Simulation summary

formula & symmetry & system & method & result \\
\hline
Ni₅Fe₃ & Pmm2 & - & PBE & lattice parameter along the a axis 2.515 Å; lattice parameter b 7.055 Å; lattice parameter c 5.081 Å; theoretical density 8.491 g/cm³; avg. NN distance rNN 2.490 Å \\
GeSi3 & P2/m & -1% uniaxial strain along [100] & GLLB-SC & electron effective mass 0.27 m_0 \\
Sc5Al2P7 & C2/m & -2% biaxial strain in the (010) plane & PBEsol & volume per atom 17.1 A^3/atom \\
NbZrO4 & P-4m2 & - & PBE & ΔHf -2.87 eV atom⁻¹ \\